DFT results

Calculations on VN [Fm-3m, No. 225] ([100] tensile deformation with full transverse and shear relaxation) with DFT-r2SCAN (remark: in r2SCAN the structure is unstable, or nearly so, even before it's strained; run without spin, though a magnetic state lies lower at the highest stress) yield a transverse strain (perpendicular to the load and to [010], at 15% tensile strain) of -2.5 %, a transverse strain (perpendicular to the load and to [010], at 17.5% tensile strain) of -2.8 % and a transverse strain (perpendicular to the load and to [010], at 20% tensile strain) of -3.1 %.